Computed values

| crystal | symmetry | case | theory | remark | result |
|---|---|---|---|---|---|
| Sr2MgBi2 | Cmc2_1 | - | r2SCAN | without LO-TO splitting | highest phonon wavenumber at q = 0 (without LO–TO splitting) 234 1/cm |
| CdHg2ZnTe4 | P-4m2 | +1% (110) biaxial strain | r2SCAN | - | calculated band gap 0.29 eV |